TM gives Rh2CuAl [P4/mmm] a heat of formation of -0.52 eV atom⁻¹. r2SCAN+rVV10 gives SnW4S3Se7 [P3m1] a heat of formation of -0.36 eV atom⁻¹.